DFT results

hexagonal NbSiC2 [P63mc]
functional: DFT-PBEsol
mean density of states in a window of roughly ±0.2 eV centred on EF: 0.429 states/eV per atom

GaIn2 [I4/mmm]
functional: LAK
mean density of states in a window of roughly ±0.2 eV centred on EF: 0.366 states/eV per atom

trigonal InCuAg2 [P3m1]
functional: rev-vdW-DF2
remark: doubtful: the k-mesh, or the interpolation on it, may be too coarse
mean density of states in a window of roughly ±0.2 eV centred on EF: 0.299 states/eV per atom

Cd5SeTe4 [C2/m]
functional: WC
mean density of states in a window of roughly ±0.2 eV centred on EF: 0.332 states/eV per atom

tetragonal In2SbBi [P4mm]
functional: LDA (VWN)
remark: doubtful
mean density of states in a window of roughly ±0.2 eV centred on EF: 0.321 states/eV per atom

MoVTe4, nanosheet, same cell size and shape as WMoTe4
functional: DFT-PBE
mean density of states in a window of roughly ±0.2 eV centred on EF: 0.643 states/eV per atom

cubic PdNi3 [Fm-3m], at 8 gigapascals
functional: DFT-PBEsol
mean density of states in a window of roughly ±0.2 eV centred on EF: 1.596 states/eV per atom
spin polarization near the Fermi level: -61.30 %
maximum atom-resolved spin moment: 0.663 μB

tetragonal HgCd2Br3I3 [I-4m2], at 1 gigapascals
functional: PW91
remark: doubtful
mean density of states in a window of roughly ±0.2 eV centred on EF: 0.037 states/eV per atom

orthorhombic PtSi [Pnma], uniaxial strain ε = +0.5% along [100]
functional: WC
mean density of states in a window of roughly ±0.2 eV centred on EF: 0.233 states/eV per atom

Ti2SiGe [C2/m], +1% biaxial strain in the (001) plane
functional: DFT-PBEsol
mean density of states in a window of roughly ±0.2 eV centred on EF: 0.601 states/eV per atom
energy relative to the unstrained structure: 1.800 meV atom⁻¹
mean biaxial stress (tension positive): 2.426 GPa

monoclinic NiPt2CoGe4 [Pm], uniaxial strain ε = +0.8% along [100]
functional: LAK
mean density of states in a window of roughly ±0.2 eV centred on EF: 0.331 states/eV per atom

rhombohedral VHfSi2 [R-3m], same cell size and shape as HfTaSi2
functional: DFT-PBE
mean density of states in a window of roughly ±0.2 eV centred on EF: 0.767 states/eV per atom
average electron speed at the Fermi level: 2.857 10⁵ m/s